| Compound | Symmetry | Method | Result |
|---|---|---|---|
| hexagonal As4Na4Ra2Sn | #185 | r2SCAN+rVV10 | density 4.64 g/cm³; energy above competing phases 41 meV/atom; cohesive energy 2.88 eV/atom; states at Fermi level 0.00 per eV per atom |
| rhombohedral AgCl3 | #167 | DFT (PBE) | density 3.42 g/cm³; energy above competing phases 123 meV/atom; cohesive energy 1.87 eV/atom; states at Fermi level 0.59 per eV per atom |
| orthorhombic AgF3Mn | #62 | r2SCAN meta-GGA | density 5.47 g/cm³; energy above competing phases 67 meV/atom; cohesive energy 3.95 eV/atom |
| double perovskite FeMn2O6Re | - | r2SCAN meta-GGA | density 7.13 g/cm³; energy above competing phases 98 meV/atom; cohesive energy 5.32 eV/atom; states at Fermi level 0.31 per eV per atom |